Q: What does DFT-PBEsol give for Al₁₀Ga₂NiMgSc in P4mm?
A: The bulk modulus K is 85 GPa.

Task: estimate the DFT-r2SCAN result for Ta₂Zr₂HfO₁₁ in C2.
Answer: bulk modulus K 192 GPa